{"compound": "gaseous Al(NH2)", "system": "name: amidoaluminium", "method": "ωB97M-V//ωB97X-D3(BJ)", "cation relaxation energy (E_relaxed − E_neutral geometry) [eV]": -0.08}
{"compound": "gaseous Ir(C2H4)(CO)", "system": "name: carbonyl(ethylene)iridium", "method": "ωB97M-V//ωB97X-D3(BJ)", "cation relaxation energy (E_relaxed − E_neutral geometry) [eV]": -0.46, "negative-ion energy change on relaxing from the neutral's geometry [eV]": -0.55}